First-principles data

the reaction MoO2Br* → MoO2* + Br* on Mo/Si-terminated tetragonal MoSi2(110) / optB88-vdW//rev-vdW-DF2 (remark: the same calculation in rev-vdW-DF2 missed its lab check; no saddle, and the path may rise further) / energy of the proposed path's top above the adsorbed reactant 0.13 eV